First-principles data

| crystal | symmetry | theory | result |
|---|---|---|---|
| C10H12BrNO2 | P21, monoclinic | r²SCAN+rVV10 | average atomic basin volume of carbon from Bader analysis 9.2 Å3; average atomic basin volume of hydrogen from Bader analysis 6.0 Å3; average atomic basin volume of oxygen from Bader analysis 16.2 Å3; average atomic basin volume of nitrogen from Bader analysis 13.9 Å3; average atomic basin volume of bromine from Bader analysis 35.5 Å3 |
| Nb3Ga2C | P4132, cubic | DFT (r2SCAN) | principal component of the electric field gradient at the niobium site -17.4 ×10²¹ V/m²; quadrupole asymmetry parameter for niobium 0.79; magnitude of the Nb quadrupole coupling constant 135 MHz; highest zero-field quadrupole resonance frequency of the Nb nuclei 21.3 MHz; principal component of the electric field gradient at the gallium site -5.33 ×10²¹ V/m²; quadrupole asymmetry parameter for gallium 0.00 |
| Y5Sb4Te | I4/mmm, tetragonal | r²SCAN+rVV10 | unscreened intraband plasma energy 3.05 eV; lowest bare plasma energy over all polarisations 2.57 eV; lowest-energy plasmon 0.82 eV; extent of the optically clear region above the plasmon energy 0.05 eV; total solar absorptance of an opaque surface 62 %; daylight transmittance of a 10 nm film 37 % |
| Ti3IrTe6 | R-3, rhombohedral | DFT (r2SCAN) | single-crystal elastic constant C11 98.9 GPa; single-crystal elastic constant C12 23.1 GPa; single-crystal elastic constant C13 39.9 GPa; single-crystal elastic constant C33 103 GPa; single-crystal elastic constant C44 53.9 GPa; single-crystal elastic constant C14 -1.2 GPa |
| Mg5PdIn6 | Immm, orthorhombic | DFT (r2SCAN) | ε1 at 633 nm -19; imaginary part of the relative permittivity at 633 nm 21 |
| MoSeS | P-3m1, trigonal | r²SCAN+rVV10 | average atomic basin volume of molybdenum from Bader analysis 13.1 Å3; average atomic basin volume of selenium from Bader analysis 23.4 Å3; average atomic basin volume of sulfur from Bader analysis 21.6 Å3 |
| WMoCo2P4 | P-6m2, hexagonal | DFT (r2SCAN) | N(EF) including spin-orbit coupling 0.46 per eV per atom |
| TlZnBr3 | P1, triclinic | r²SCAN+rVV10 | electron effective mass along a direction 14° from [100] 0.43 mₑ; electron m* at 18° relative to [01−1] 0.62 mₑ; electron m* at 10° relative to [011] 1.2 mₑ |